{"compound": "aqueous equilibrium [Zr(OH)4(H2O)2] + H3P2O7⁻ + H⁺ ⇌ [Zr(P2O7)(H2O)6]", "system": "ligand, in any protonation state: pyrophosphate", "method": "LC-ωPBE-D3(BJ)/SMD//B3LYP-D4 with no outer waters and a literature proton hydration energy", "remark": "not checked against measurements, and ωB97M-V/SMD's mean absolute error on binding constants is 9.3 log units", "log10 equilibrium constant (25 °C)": 18.3}
{"compound": "a-Al2O3 with F at an areal density of 7.2 × 10¹⁴ cm⁻²", "system": "etch step HF(g) → F (on 1 Al) + H (on 1 O), with the surface's O-Al and O-Al parted (HF splitting its H-F bond, starting over Al and O), in-plane cell area of 1.11 nm²", "method": "r2SCAN+rVV10", "remark": "one patch of a glass that a learned potential made; the surface is metastable, as it has a lower form", "fluorine–hydrogen separation in the transition state for the bond that breaks [Å]": 1.06, "lower limit on the imaginary-mode frequency ν_i at the saddle point [cm-1]": 316}
{"compound": "SnO2 (P42/mnm) with I on 2.08% of the O sites (1.1×10²¹ cm⁻³)", "system": "periodic array of neutral dopants, at the undoped r2SCAN lattice, site symmetry m, no spin-orbit coupling", "method": "DFT-r2SCAN", "remark": "not checked against measurements; another form is close in energy, and other methods may prefer it", "calculated mean energy of the I p level in the gap above the valence band edge [eV]": 0.33, "calculated iodine p gap-level bottom, from the VBM [eV]": 0.09, "calculated top of the in-gap I p band, measured from the valence band maximum [eV]": 0.37, "occupied fraction of the I p-like level inside the energy gap [%]": 100, "fraction of the I p level in the band gap residing on I [%]": 29}
{"compound": "Al(N(CH3)2)2(acac) adsorbed on Al-terminated NiAl(100)", "system": "acac: acetylacetonate", "method": "detailed balance with unit sticking on RPBE//rev-vdW-DF2", "remark": "the same calculation in rev-vdW-DF2 missed its lab check on binding energies", "log10 of the rate constant for desorption in s⁻¹ at 200 °C": 5.1, "log10 of the rate constant for desorption in s⁻¹ at 300 °C": 8.0, "log10 of the rate constant for desorption in s⁻¹ at 400 °C": 10.0}
{"compound": "hexagonal lanthanum(III) oxide", "system": "C at the La position (CLa), spin magnetic moments of 1 and 0 μB in charge states -4 and -5, respectively", "method": "HSE06 + one-dimensional multiphonon theory", "remark": "the same atoms are lower as another defect; an unsure charge correction; the repulsion is overstated; such values missed their lab check badly, and real capture can be far faster", "direct nonradiative multiphonon electron capture cross section at T = 300 K, initial charge state -4 [cm²]": 6.5e-19, "direct nonradiative multiphonon electron capture cross section at T = 150 K, initial charge state -4 [cm²]": 3.5e-20, "direct nonradiative multiphonon electron capture cross section at T = 450 K, initial charge state -4 [cm²]": 2.4e-18, "C_n (300 K, direct multiphonon capture, defect charge q = -4 before capture) [cm³/s]": 7.4e-12, "thermal activation energy of σ_n near 300 K, electron capture at q = -4 [eV]": 0.09}
{"compound": "monoclinic gallia", "system": "vacancy–Zn defect pair (VO–ZnGa), lowest-energy configuration for each charge state", "method": "DFT-r2SCAN", "remark": "not checked against measurements", "minimum principal component of the elastic dipole tensor, charge state -1, Fermi level at the valence band maximum (positive for expansion) [eV]": -6.4, "intermediate principal double-force moment of the defect (elastic dipole, positive = expansive), charge -1, Fermi level at the top of the valence band [eV]": 1.4, "maximum eigenvalue of the elastic dipole tensor P_ij for q = -1 and E_F = E_VBM (positive = expansive) [eV]": 2.7}
{"compound": "reaction Ru(C2H5)Cp(CO)2* → Ru(C2H5)(CO)2* + (Cp)* on Ru(10-15) precovered with 8.9 CO per nm²", "system": "A = 1.69 nm²", "method": "harmonic transition-state theory on rev-vdW-DF2", "remark": "this method missed its lab check on clean surfaces' barriers; the barrier may be far too high, as the path may not begin at the reactant's lowest pose; DFT didn't follow the whole path; may be too fast, as any rise to the separated fragments isn't counted", "log₁₀ of the forward rate constant k_f (s⁻¹) at 200 °C": 1.9, "log₁₀ of the forward rate constant k_f (s⁻¹) at 300 °C": 3.8, "log₁₀ of the forward rate constant k_f (s⁻¹) at 400 °C": 5.2}
{"compound": "polar orthorhombic (Pca21) HfO2 with Sc on 6.25% of the cation sites and W on 3.12% of the cation sites", "system": "stress-free, one quasi-random Hf29Sc2WO64 cell, uniform polarization reversal with the polar and spacer layers swapping roles", "method": "r2SCAN+rVV10", "remark": "not checked against measurements", "energy of the switched state relative to the initial state, with the dopant sites unchanged [meV per formula unit]": 1.3, "spontaneous polarisation along c, taken as half the switched charge [μC/cm²]": 53.9}
{"compound": "rearranged form of amorphous SiO2 with F", "system": "one impact of a neutral 35 eV Ar atom, incident along the normal, aimed at a point 0.1 Å from the highest Si atom, on a line that passes 0.89 Å from F 0.8 Å above the top and 0.10 Å from Si 0.4 Å below the top, slab at 0 K, at the moment of the greatest force on the projectile", "method": "PBEsol on r2SCAN geometries", "remark": "not checked against measurements; one trajectory, not a mean; a learned potential made the glass", "potential energy relative to the slab at rest and the projectile at infinity [eV]": 8.56}
{"compound": "ligand exchange Mo(N(CH3)2)4 + Si2H6 → MoH(N(CH3)2)3 + CH3N(CH3)SiH2SiH3 in the gas phase", "method": "PW6B95-D3(BJ)//ωB97X-D3(BJ)", "remark": "not checked against measurements", "enthalpy change from reactants to products at 298 K [kJ mol⁻¹]": 45.3}
{"compound": "ordered ZnSe0.25S0.75", "space_group": "P-43m", "system": "Cr interstitial defect (Cr_i), alloy with ordered site occupancies", "method": "r2SCAN with HSE06 band edges", "remark": "a lower state may be missing; less sure for a partly filled d or f shell; the host's gap may be too narrow", "(2+/+) thermodynamic transition level above the valence band edge [eV]": 0.98, "(2+/+) thermodynamic transition level below the conduction band edge [eV]": 2.05, "(+/0) thermodynamic transition level above the valence band edge [eV]": 2.92, "(+/0) thermodynamic transition level below the conduction band edge [eV]": 0.12}
{"compound": "polar Pca2₁ phase of Hf0.5Zr0.5O2 with 12.5 cat.% Sc and compensating vacancies on 3.12% of O sites", "system": "(001)-oriented film at 0% epitaxial strain, biaxial, one Hf14Zr14Sc4O62 special quasirandom structure, uniform switching in which polar layers become spacers and vice versa", "method": "DFT (LDA)", "remark": "the same calculation in r2SCAN+rVV10 missed its lab check; real films switch at far lower fields", "intrinsic coercive field from max. dE/dP along the path, forward switching [MV/cm]": 7.8, "backward intrinsic coercive field (maximum-slope estimate from the switching path) [MV/cm]": 2.8}
{"compound": "pristine (-111) facet of m-HfO2", "system": "surface Hf atom (bonded to 6 O, and to O of the adsorbate; 1.3 Å below the adsorbate-free surface's top heavy atom) beside intact adsorbed H2O2, θ = 0.76 nm⁻²", "method": "r2SCAN ΔSCF on r2SCAN+rVV10 geometries", "remark": "its lab check passed, but had no case like this; its calibration, in a metal, may not carry over; at best metastable, as a reacted form is lower; less sure for a transition metal in a compound", "Hf 4f7/2 core-level binding energy (CLBE, from the surface's pre-adsorption vacuum level, aligned to one measured peak) [eV]": 21.59}
{"compound": "lone Cu adatom on the Ru-alloyed Al(111) surface, with Ru in 25% of top-layer sites", "method": "transition-state theory on RPBE with r2SCAN+rVV10's prefactor", "remark": "not checked against measurements; a lower site was missed; a lower site may have been missed; the adatom is metastable, as it's lower once it enters or rearranges the surface; the adatom is partly embedded, or the surface buckles under it; the added element's arrangement is assumed; the prefactor is assumed, and may be tenfold off; only a scale, as the barrier is under 3 kT", "adatom-surface atom exchange rate per path at 25 °C [s⁻¹]": 5e+12, "adatom-surface atom exchange rate per path at 100 °C [s⁻¹]": 4.9e+12, "adatom-surface atom exchange rate per path at 250 °C [s⁻¹]": 4.9e+12, "adatom-surface atom exchange rate per path at 400 °C [s⁻¹]": 4.8e+12}
{"compound": "shorted metal-ferroelectric-metal structure of Pca2_1 ZrO2(001) with Mo(110) as top and bottom electrodes", "system": "8 cation planes thick, bcc Mo strained to fit the film, abrupt single-domain model, polarization counted from cubic fluorite, with 1/2 H added for each outermost cation at its top interface, polarized toward the top interface", "method": "PBEsol on r2SCAN+rVV10 geometries", "remark": "not checked against measurements", "shift in the top-electrode electron injection barrier, referenced to the stoichiometric interface [eV]": -0.06}
{"compound": "Ir(111) surface with a 1/4 ML (2×2) oxygen overlayer in fcc hollow sites", "system": "C atom (in C2H6ClSi; bonded to 3 H and Si; one of 2 alike) of reacted SiMe2Cl2 (split into C2H6ClSi (on Ir and O) and Cl (on Ir)), θ = 0.98 nm⁻²", "method": "r2SCAN on r2SCAN+rVV10 geometries", "remark": "other products may be lower", "ground-state q_Bader(C) [e]": -0.77, "Bader charge of C with the core hole (hole charge included) [e]": -1.42, "number of electrons gained by the adsorbate on core-hole formation from Bader analysis, which overestimates the charge transfer": 0.35, "spread of the C 1s initial-state shifts across like atoms (highest minus lowest) [eV]": 0.10}
{"compound": "tetragonal P42/nmc Hf0.5Zr0.5O2 with Ba substituting 3.12% of the cation sites and charge-compensating vacancies on 1.56% of the O sites", "system": "polar-phase (111) in-plane lattice, ε_∥ = +1%, this phase in its lowest-energy epitaxial orientation, single quasirandom Zr16Hf15BaO63 supercell", "method": "DFT-r2SCAN", "remark": "the same calculation in r2SCAN+rVV10 missed its lab check; the tetragonal cell is distorted, and is tetragonal only on average", "ΔE relative to the polar Pca2_1 film [meV per formula unit]": 51.4}
{"compound": "β-Si3N4(0001) surface with 6.0 OH and 6.0 NH groups per nm²", "system": "B atom (bonded to 3 Cl, and to O of the surface) of intact adsorbed BCl3, θ = 0.67 nm⁻²", "method": "HSE06 ΔSCF on r2SCAN+rVV10 geometries", "remark": "not checked against measurements; the surface is metastable, as it has a lower form; a bond of the surface opens", "B 1s BE shift from B with 3 bonded Cl neighbors in BCl3 vapor [eV]": -1.96}
{"compound": "(OH + H)/Si(100)-(2×1) (one pair per dimer, all OH on one side of the row)", "system": "O atom (bonded to 2 Si of the surface) of reacted SOCl2 (split into Cl2S (with no bond to the surface) and O (on Si)), θ = 0.85 nm⁻²", "method": "HSE06 ΔSCF on r2SCAN+rVV10 geometries", "remark": "not checked against measurements; the surface is metastable, as it has a lower form; other products may be lower", "ΔBE(O 1s) vs. O bonded to S in SOCl2(g) [eV]": -3.41}
{"compound": "CH3CCHC(CH2)O adsorbed on Al-terminated Ni2Al3(10-11)", "method": "rev-vdW-DF2", "Bader net charge Q_ads [e]": -3.13, "adsorption-induced work function shift Δφ for a surface area of 1.21 nm² per adsorbate [eV]": -0.23, "harmonic ν_max of the adsorbate [cm-1]": 3056}
{"compound": "homogeneous gas reaction in which RuOF4 and SiH2Cl2 swap ligands to yield RuH(O)F3 and SiHCl2F", "method": "CCSD(T)//ωB97X-D3(BJ)", "remark": "not checked against measurements; a species has a lower, rearranged form", "enthalpy change from reactants to products at 298 K [kJ mol⁻¹]": -188.5}
{"compound": "Cu atom replacing Si at the coincident-lattice interface between orthorhombic Pnma NiSi(010) and TaN(0001) of WC structure type with Ta termination", "system": "areal solute density 1/1.42 nm⁻², commensurate 5:19 surface cells, θ = 7.4°, ε(TaN) = 3.5%, -3%", "method": "DFT-r2SCAN", "remark": "not checked against measurements; an idealized interface, with no sites tried inside the TaN", "segregation energy at the most stable site, relative to a substitutional site in bulk NiSi (negative = favorable segregation) [eV]": -0.91}
{"compound": "initially bare Cu(111), then modified (added O: 13.7 per nm²)", "system": "recoil ejection of O from the surface, kick along the outward normal to the O atom, which has 3 O-Cu bonds to the surface and is outermost, 0.66 nm² cell at 0 K", "method": "RPBE on r2SCAN geometries", "remark": "the same calculation in r2SCAN missed its lab check on differences between elements' cohesive energies", "vertical dissociation energy for removing a neutral oxygen atom at fixed geometry [eV]": 5.91}
{"compound": "a-InGaZnO (In:Ga:Zn = 1:4:1)", "system": "In atom (neighbours O at 2.06, 2.11, 2.15, 2.16 and 2.25 Å; nearest metal Zn at 3.07 Å; 4.35 Å from the defect) at an O vacancy with one H 3.7 Å away (charge 0; as H on metal; the missing O was bonded to 3 Ga; the metals nearest to the vacant site are Ga at 1.5 Å, Zn at 2.1 Å, Ga at 2.6 Å, Ga at 3.1 Å and In at 4.0 Å)", "method": "HSE06 on r2SCAN geometries", "remark": "not checked against measurements; a learned potential made the glass; this method's Ga and In couplings were 30 to 70% too small in two measured radicals; the isotropic part lacks core polarization; this form is never the stable one in HSE06", "¹¹⁵In isotropic hyperfine coupling constant [MHz]": 46.3, "¹¹⁵In HFCC (smallest-magnitude principal component) [MHz]": 43.9, "¹¹⁵In HFCC (intermediate-magnitude principal component) [MHz]": 44.5, "largest-magnitude eigenvalue of the In-115 hyperfine matrix [MHz]": 50.4}